According to HSE06, a nitrogen dopant on an oxygen site in BaGeTeO6 (space group P312) has a transition level above valence band (+1/0) of 1.36 eV, a transition level below conduction band (+1/0) of 3.66 eV, a transition level above valence band (0/-1) of 2.95 eV and a transition level below conduction band (0/-1) of 2.08 eV.